BaSrZrPbO6 (F-43m) was studied in PBEsol (remark: doubtful: the cell and its end members may not have kept one structure), where its energy of mixing from Ba2ZrPbO6 and Sr2ZrPbO6 in the Fm-3m structure equals 2.635 meV/atom.